Calculated properties

| Formula | Space group | System | Method | Remark | Result |
|---|---|---|---|---|---|
| Sb2SSeTe | R3m, No. 160 | nanosheet, 1L | r2SCAN+D3(BJ) | - | mean distance to the closest neighbouring atom 2.853 Å; separation of the outermost nuclei along the surface normal 6.845 Å; unit cell dimension a 4.053 Å |
| CdAg2Li(110) slab | Fm-3m, No. 225 | 11.7 Å slab | DFT (PBE) | - | mean distance to the closest neighbouring atom 2.815 Å; vertical distance between the film's topmost and bottommost nuclei 9.615 Å; shortest interatomic distance 2.777 Å |
| V2O5(010) slab | Pmmn, No. 59 | 17.4 Å slab | DFT-LDA | - | mean distance to the closest neighbouring atom 1.687 Å; vertical distance between the film's topmost and bottommost nuclei 15.92 Å; shortest interatomic distance 1.587 Å |
| scheelite-type VYO4(001) slab | - | 11.3 Å slab | DFT (PBE) | - | mean distance to the closest neighbouring atom 1.826 Å; vertical distance between the film's topmost and bottommost nuclei 10.29 Å; shortest interatomic distance 1.705 Å |
| ordered Sc0.5In0.25Al0.25N(11-20) slab | P3m1, No. 156 | 5.2 Å slab | DFT (PBE) | - | mean distance to the closest neighbouring atom 1.980 Å; vertical distance between the film's topmost and bottommost nuclei 3.651 Å; shortest interatomic distance 1.810 Å |
| layered LiTiO2 | R-3m | (11-20) surface, 4.3 Å film | DFT (PBEsol) | - | mean distance to the closest neighbouring atom 1.924 Å; vertical distance between the film's topmost and bottommost nuclei 2.853 Å; shortest interatomic distance 1.898 Å |
| ordered In0.5Al0.5Bi(010) slab | Amm2, No. 38 | 6.0 Å slab | DFT (PBEsol) | - | mean distance to the closest neighbouring atom 2.890 Å; vertical distance between the film's topmost and bottommost nuclei 3.933 Å; shortest interatomic distance 2.825 Å |
| MoSSe | Cm, No. 8 | nanosheet, 4L | r2SCAN+D3(BJ) | - | mean distance to the closest neighbouring atom 2.439 Å; separation of the outermost nuclei along the surface normal 22.53 Å; average interlayer spacing 6.372 Å |
| PdRh(110) slab | P4/mmm, No. 123 | 5.8 Å slab | DFT (PBEsol) | - | mean distance to the closest neighbouring atom 2.649 Å; vertical distance between the film's topmost and bottommost nuclei 3.822 Å; shortest interatomic distance 2.622 Å |
| Pd2LaSb2(100) slab | P4/nmm, No. 129 | 7.1 Å slab | DFT (PBE) | - | mean distance to the closest neighbouring atom 2.777 Å; vertical distance between the film's topmost and bottommost nuclei 5.377 Å; shortest interatomic distance 2.575 Å |
| ordered FeSe0.5Te0.5 | P4mm, No. 99 | nanosheet, 4L | rev-vdW-DF2 | - | mean distance to the closest neighbouring atom 2.431 Å; separation of the outermost nuclei along the surface normal 21.82 Å; average interlayer spacing 6.126 Å |
| CdSe(11-20) slab | P6_3/mmc, No. 194 | 4.1 Å slab | DFT (PBE) | - | mean distance to the closest neighbouring atom 2.777 Å; vertical distance between the film's topmost and bottommost nuclei 2.692 Å; shortest interatomic distance 2.777 Å |
| ordered Sn0.5Ge0.5(100) slab | Fmmm, No. 69 | 5.5 Å slab | DFT (PBE) | - | mean distance to the closest neighbouring atom 2.684 Å; vertical distance between the film's topmost and bottommost nuclei 2.776 Å; shortest interatomic distance 2.525 Å |
| ordered Ge0.5Si0.5O2(001) slab | P2_1, No. 4 | 7.0 Å slab | DFT (r2SCAN) | - | mean distance to the closest neighbouring atom 1.622 Å; vertical distance between the film's topmost and bottommost nuclei 6.411 Å; shortest interatomic distance 1.613 Å |
| MnCaSi(100) slab | P4/nmm, No. 129 | 5.8 Å slab | DFT (PBEsol) | - | mean distance to the closest neighbouring atom 2.529 Å; vertical distance between the film's topmost and bottommost nuclei 4.491 Å; shortest interatomic distance 2.300 Å |
| rock-salt SnSe(001) slab | Fm-3m, No. 225 | 15.1 Å slab | DFT (PBE) | - | mean distance to the closest neighbouring atom 2.878 Å; vertical distance between the film's topmost and bottommost nuclei 11.96 Å; shortest interatomic distance 2.829 Å |
| BiSbSeTe2 | R3m | sheet, 1 layer | PBE+D3(BJ) | - | mean distance to the closest neighbouring atom 3.005 Å; separation of the outermost nuclei along the surface normal 7.177 Å; unit cell dimension a 4.210 Å |
| InGa4Sb5 | R3m | (11-20) surface, 6.7 Å film | DFT (PBE) | - | mean distance to the closest neighbouring atom 2.705 Å; vertical distance between the film's topmost and bottommost nuclei 5.300 Å; shortest interatomic distance 2.670 Å |
| CdCuGe | Ima2 | (010) surface, 12.7 Å film | DFT (PBEsol) | - | mean distance to the closest neighbouring atom 2.607 Å; vertical distance between the film's topmost and bottommost nuclei 11.66 Å; shortest interatomic distance 2.486 Å |
| delta-TiN(001) slab | - | 4.2 Å slab | DFT (PBE) | - | mean distance to the closest neighbouring atom 2.064 Å; vertical distance between the film's topmost and bottommost nuclei 2.205 Å; shortest interatomic distance 2.064 Å |
| AgLi3Cl3Br(100) slab | I4mm, No. 107 | 10.3 Å slab | DFT (PBE) | - | mean distance to the closest neighbouring atom 2.465 Å; vertical distance between the film's topmost and bottommost nuclei 8.069 Å; shortest interatomic distance 2.333 Å |
| GaAu(010) slab | Pnma, No. 62 | 5.6 Å slab | DFT (PBE) | - | mean distance to the closest neighbouring atom 2.604 Å; vertical distance between the film's topmost and bottommost nuclei 3.632 Å; shortest interatomic distance 2.602 Å |
| C11b WSi2(001) slab | - | 15.6 Å slab | DFT (PBEsol) | - | mean distance to the closest neighbouring atom 2.565 Å; vertical distance between the film's topmost and bottommost nuclei 14.19 Å; shortest interatomic distance 2.529 Å |
| NiAl4 | I4/m | (001) surface, 9.7 Å film | DFT (PBE) | - | mean distance to the closest neighbouring atom 2.497 Å; vertical distance between the film's topmost and bottommost nuclei 8.611 Å; shortest interatomic distance 2.477 Å |
| In(110) slab | Im-3m, No. 229 | 15.7 Å slab | DFT (PBEsol) | - | mean distance to the closest neighbouring atom 3.209 Å; vertical distance between the film's topmost and bottommost nuclei 13.28 Å; shortest interatomic distance 3.209 Å |
| Sc2Ge2S5 | P-3m1 | sheet, 1 layer | r2SCAN+rVV10 | - | mean distance to the closest neighbouring atom 2.589 Å; separation of the outermost nuclei along the surface normal 12.09 Å; unit cell dimension a 3.760 Å |
| VNb | - | film, in (010) orientation,, roughly 14 Å in thickness, a {110} face of the cubic parent, outermost vanadium substituted with tungsten | DFT (PBE) | - | mean distance to the closest neighbouring atom 2.672 Å; separation of the outermost nuclei along the surface normal 11.68 Å; dNN between a substituted site and the rest of the film 2.677 Å |
| SnMnGe(100) slab | P4/nmm, No. 129 | 6.5 Å slab | DFT (PBE) | not the ground state | mean distance to the closest neighbouring atom 2.574 Å; vertical distance between the film's topmost and bottommost nuclei 4.831 Å; shortest interatomic distance 2.414 Å |
| Sn2AuSb2(001) slab | C2/c, No. 15 | 6.5 Å slab | DFT (PBEsol) | - | mean distance to the closest neighbouring atom 2.681 Å; vertical distance between the film's topmost and bottommost nuclei 5.862 Å; shortest interatomic distance 2.654 Å |
| InSbSTe2 | R3m, No. 160 | nanosheet, 2L | PBE+D3(BJ) | - | mean distance to the closest neighbouring atom 2.850 Å; separation of the outermost nuclei along the surface normal 16.21 Å; average interlayer spacing 9.409 Å |
| VScC2(11-20) slab | R-3m, No. 166 | 7.7 Å slab | DFT (PBE) | - | mean distance to the closest neighbouring atom 2.059 Å; vertical distance between the film's topmost and bottommost nuclei 6.295 Å; shortest interatomic distance 1.919 Å |
| alpha-Ca(110) slab | - | 17.4 Å slab | DFT (PBEsol) | - | mean distance to the closest neighbouring atom 3.813 Å; vertical distance between the film's topmost and bottommost nuclei 15.30 Å; shortest interatomic distance 3.784 Å |